DFT results

Crystal; Symmetry; Method; Enthalpy of formation [eV atom⁻¹]
W₂Ru₃Ag₃; #38; SCAN+rVV10; 0.47